DFT results

Crystal	Space group	Case	Theory	Remark	Result
Ba$_3$Al$_3$N$_5$	#2	-	r2SCAN meta-GGA	-	elongation of the crystal's equilibrium form 1.04; equilibrium crystal shape (ECS) flatness 1.88; fraction of the Wulff shape covered by the predominant {hkl} family 28 %; area-averaged γ of the equilibrium crystal shape (ECS) 0.75 J m⁻²; ΔE$_f$ (5 nm particle) -1.065 eV/atom; equilibrium morphology sphericity 0.84
GeAs$_2$Se$_4$	#166	Cr$_\text{As}$ center	the study of a defect (r2SCAN+rVV10, against HSE06's band edges)	-	E$_{form}$ (mid-gap Fermi level, growth conditions favoring the defect) -0.27 eV; formation energy of the defect on its preferred site (Fermi level at midgap, most favourable chemical potentials) -0.27 eV
Ce3Co2Si4	C2/m	-	r2SCAN meta-GGA	-	formation energy per atom -0.68 eV/atom
(10$\bar{1}$0) Zr$_5$Al$_3$N surface	#193	-	r2SCAN meta-GGA	-	ΔE_H* (r2SCAN) -0.891 eV
(130) Zr$_3$SiC surface	#63	-	r2SCAN meta-GGA	-	specific surface energy 1.81 J m⁻²
InSbSe	#62	-	HSE06 hybrid DFT	-	computed direct band gap 1.43 eV
(001) Ni$_3$RhSi$_4$ surface	#11	NSP calculation	RPBE	-	work function φ 4.38 eV
(130) Hf$_2$ZrAs surface	#63	-	r2SCAN meta-GGA	on (130), next to Hf and Zr	final-state energy for NH$_3$ dissociation onto adjacent sites (r2SCAN) -2.74 eV
(10$\bar{1}$) Ti$_4$TaMo surface	#12	-	r2SCAN meta-GGA	-	specific surface energy 2.18 J m⁻²
LaAgOS	P4/nmm	-	DD-RSH-CAM with spin-orbit coupling	-	computed band gap 2.78 eV
Al$_2$Se$_3$	#9	-	HSE06 hybrid DFT	-	net magnetic moment μ 0.00 Bohr magnetons per atom
(102) BaZnBi$_2$ surface	#139	-	DFT (PBEsol)	-	specific surface energy 0.50 J m⁻²
KLiBi$_2$S$_4$	#166	-	r2SCAN+rVV10	-	computed band gap 1.78 eV
Ti$_3$Ge	#82	-	r2SCAN+rVV10	-	computed band gap 0.00 eV
Ni3Pt7	C2/m	(11-2) surface	RPBE	-	nitrogen adsorption energy calculated with the RPBE functional 0.26 eV
SrLa$_2$Te$_4$	#122	-	r2SCAN+rVV10	-	formation energy per atom -1.93 eV/atom